Simulation summary

[r²SCAN+rVV10] triclinic Y2BiO5 [P-1]: density = 6.76 g/cm³, energy above competing phases = 28 meV/atom, cohesive energy = 6.09 eV/atom
[r²SCAN+U+rVV10] FeSnSe2O6 [P1]: density = 3.84 g/cm³, energy above competing phases = 262 meV/atom